witherite (BaCO3) (Pnma), interstitial Ba, in the growth that favours it most by r2SCAN with HSE06 band edges (remark: further charges may be stable) → energy of defect formation with the Fermi level at the gap centre 2.47 eV
CaZrGeO$_{5}$ (P$\bar{1}$), point defect Sb$_\text{Ge}$, growth conditions most conducive to defect formation by r2SCAN with HSE06 band edges → energy of defect formation with the Fermi level at the gap centre 1.28 eV
alpha-aluminum(III) oxide, point defect Ru$_\text{Al}$, growth conditions most conducive to defect formation by r2SCAN with HSE06 band edges (remark: further charges may be stable) → energy of defect formation with the Fermi level at the gap centre 1.55 eV
BaSiN2 (Cmce), K on Ba's site, in the growth that favours it most by r2SCAN with HSE06 band edges (remark: further charges may be stable) → energy of defect formation with the Fermi level at the gap centre -0.16 eV
TiSn$_{9}$O$_{20}$ (C2/m), point defect Sb$_\text{Sn}$, Wyckoff 4i, x = 0.4, y = 0, z = 0.9, growth conditions giving the defect its lowest formation energy by r2SCAN with HSE06 band edges → energy of defect formation with the Fermi level at the gap centre -1.23 eV
La$_{2}$MgPtO$_{6}$ (P2$_{1}$/c), point defect Mg$_\text{Pt}$, growth conditions most conducive to defect formation by r2SCAN with HSE06 band edges (remark: further charges may be stable) → energy of defect formation with the Fermi level at the gap centre -0.70 eV
scheelite-type barium molybdate(VI), point defect Y$_\text{Ba}$, growth conditions most conducive to defect formation by r2SCAN with HSE06 band edges (remark: further charges may be stable) → energy of defect formation with the Fermi level at the gap centre -0.45 eV
cubic double perovskite strontium aluminum niobate, point defect Ti$_\text{Nb}$, growth conditions most conducive to defect formation by r2SCAN with HSE06 band edges → energy of defect formation with the Fermi level at the gap centre -0.41 eV
BaTi4O9 (Pmmn), K on Ba's site, in the growth that favours it most by r2SCAN with HSE06 band edges → energy of defect formation with the Fermi level at the gap centre 0.16 eV
Hf3O3N2 (Cm), O vacancy, site 2a at 0.81 0 0.32, in the growth that favours it most by r2SCAN with HSE06 band edges (remark: further charges may be stable) → energy of defect formation with the Fermi level at the gap centre 1.50 eV
ordered Hf$_{0.25}$Ti$_{0.75}$O$_{2}$ (P$\bar{1}$), point defect Nb$_\text{Ti}$, Wyckoff 2i, x = 0.24, y = 0.79, z = 0.03, growth conditions giving the defect its lowest formation energy by r2SCAN with HSE06 band edges (remark: further charges may be stable) → energy of defect formation with the Fermi level at the gap centre -1.45 eV
KHfS2F (P21/m), interstitial S, in the growth that favours it most by r2SCAN with HSE06 band edges → energy of defect formation with the Fermi level at the gap centre 0.77 eV
Bi$_{6}$TeO$_{12}$ (R$\bar{3}$), point defect Fe$_\text{Te}$, growth conditions most conducive to defect formation by r2SCAN+rVV10 with HSE06 band edges (remark: further charges may be stable) → energy of defect formation with the Fermi level at the gap centre 1.08 eV
SrSnTeO$_{6}$ (P312), point defect Te$_\text{Sn}$, growth conditions most conducive to defect formation by r2SCAN with HSE06 band edges (remark: further charges may be stable) → energy of defect formation with the Fermi level at the gap centre 0.13 eV
CdGa$_{4}$Sb$_{4}$Se (R3m), point defect Mn$_\text{Ga}$, under growth conditions most conducive to the defect, on the 3a site at (0, 0, 0.4) by r2SCAN+rVV10 with HSE06 band edges (remark: further charges may be stable) → energy of defect formation with the Fermi level at the gap centre 0.43 eV
NbSbO4 (Pna21), interstitial Nb, in the growth that favours it most by r2SCAN with HSE06 band edges (remark: further charges may be stable) → energy of defect formation with the Fermi level at the gap centre 0.97 eV
RbSmO$_{2}$ (R$\bar{3}$m), point defect Rb$_\text{i}$, growth conditions most conducive to defect formation by r2SCAN with HSE06 band edges (remark: further charges may be stable) → energy of defect formation with the Fermi level at the gap centre 2.73 eV
Ruddlesden-Popper Ba2SnO4 (I4/mmm), Ba on Sn's site, in the growth that favours it most by r2SCAN with HSE06 band edges → energy of defect formation with the Fermi level at the gap centre 3.09 eV
Ca$_{2}$TiSnSi$_{2}$O$_{10}$ (P$\bar{1}$), point defect Sb$_\text{Sn}$, growth conditions most conducive to defect formation by r2SCAN with HSE06 band edges → energy of defect formation with the Fermi level at the gap centre -0.72 eV
orthorhombic-I HfO2 (Pbca), Sc on Hf's site, in the growth that favours it most by r2SCAN with HSE06 band edges → energy of defect formation with the Fermi level at the gap centre -0.35 eV
baghdadite (Ca$_{3}$ZrSi$_{2}$O$_{9}$), point defect Nb$_\text{Zr}$, growth conditions most conducive to defect formation by r2SCAN with HSE06 band edges → energy of defect formation with the Fermi level at the gap centre -0.56 eV
A-type yttrium sesquioxide (P$\bar{3}$m1), point defect Hf$_\text{Y}$, growth conditions most conducive to defect formation by r2SCAN with HSE06 band edges → energy of defect formation with the Fermi level at the gap centre -0.62 eV
titanite-type CaGe$_{2}$O$_{5}$ (C2/c), point defect Cl$_\text{O}$, Wyckoff position 8f (0.19, 0.44, 0.93), at the chemical potential limit most favorable to the defect by r2SCAN with HSE06 band edges (remark: further charges may be stable) → energy of defect formation with the Fermi level at the gap centre 1.19 eV
Mg4TeSe3 (R3m), Mn on Mg's site, site 3a at 0 0 0, in the growth that favours it most by r2SCAN+rVV10 with HSE06 band edges → energy of defect formation with the Fermi level at the gap centre 0.06 eV
BaMg3(CO3)4 (R32), Ba on Mg's site, in the growth that favours it most by r2SCAN with HSE06 band edges (remark: further charges may be stable) → energy of defect formation with the Fermi level at the gap centre 2.03 eV
NaBa4Sb3O12 (Im-3m), W on Sb's site, in the growth that favours it most by r2SCAN with HSE06 band edges (remark: further charges may be stable) → energy of defect formation with the Fermi level at the gap centre -0.75 eV
Al$_{11}$O$_{15}$N (P1), point defect N$_\text{O}$, under growth conditions most conducive to the defect, on the 1a site at (0.78, 0.74, 0.99) by r2SCAN with HSE06 band edges → energy of defect formation with the Fermi level at the gap centre 0.84 eV
Rb2K2OI2 (I4/mmm), I on O's site, in the growth that favours it most by r2SCAN+rVV10 with HSE06 band edges (remark: further charges may be stable) → energy of defect formation with the Fermi level at the gap centre 1.27 eV
TmAcWO6 (P312), Tm on W's site, in the growth that favours it most by r2SCAN with HSE06 band edges → energy of defect formation with the Fermi level at the gap centre 2.67 eV
elpasolite Cs2NaScF6 (Fm-3m), interstitial F, in the growth that favours it most by r2SCAN with HSE06 band edges → energy of defect formation with the Fermi level at the gap centre 0.29 eV
Na$_{2}$Ga$_{2}$GeO$_{6}$ (C2/m), point defect Ga$_\text{Na}$, growth conditions most conducive to defect formation by r2SCAN with HSE06 band edges (remark: further charges may be stable) → energy of defect formation with the Fermi level at the gap centre 1.09 eV
SrLaInO$_{4}$ (Pca2$_{1}$), point defect Ho$_\text{La}$, growth conditions most conducive to defect formation by r2SCAN with HSE06 band edges → energy of defect formation with the Fermi level at the gap centre 0.46 eV